compound	space group	case	functional	remark	result	measured
Mn2OSe	R-3m	-	DFT (r2SCAN)	-	magnetization M 2.32 μB per atom	-
ordered Sn0.25Ge0.75S	Cmmm	-	DFT-PBEsol	-	formation energy from the elements -0.30 eV per atom	-
β-germanium(IV) nitride	P63/m	relaxed from P63	DFT (LDA)	-	formation energy from the elements -0.33 eV per atom	Ge3N4 (phase not stated): formation enthalpy = -65.3 kJ/mol (298 K)
GeN4Si2Zn	I-4	-1% uniaxial deformation along [001]	DFT-PBEsol	doubtful	D(E) averaged from about 0.2 eV below to about 0.2 eV above EF 0.080 states/eV per atom	-